Formula; Space group; Functional; Remark; Energy of mixing from PdPtCd4Zn2 and PdPtCd4Mg2 in the Pmm2 structure [meV/atom]
ordered PdPtCd₄Mg₀.₅Zn₁.₅; Fmm2, #42; DFT (r2SCAN); doubtful: it includes the strain energy of another functional's geometry; -3.834